{"compound": "Ir2Au", "space_group": "Fd-3m, #227", "method": "r2SCAN-L", "volume [Å³ per atom]": 17}
{"compound": "Mn2CoAl", "space_group": "F-43m", "system": "+3% biaxial strain in the (110) plane", "method": "r²SCAN", "remark": "doubtful: the run may have ended in a false, metastable or unconverged electronic or spin state", "volume [Å³ per atom]": 13}
{"compound": "Cs2Ag3H5", "space_group": "C2/m", "system": "on the lattice of Cs2Na3H5", "method": "PBEsol", "remark": "doubtful", "mean electronic relative permittivity": 6.338, "long-wavelength refractive index (mean over directions)": 2.518}
{"compound": "Cu2ZnSiS4", "space_group": "Pmn21", "system": "at 10 GPa", "method": "DSH", "computed smallest direct gap [eV]": 3.579, "experiment": "Cu2ZnSiS4 (wurtz-stannite, Pmn21) at ambient pressure: smallest direct gap = 3.39 eV (single crystal, E perpendicular to c, extrapolated to 0 K, piezoreflectance)"}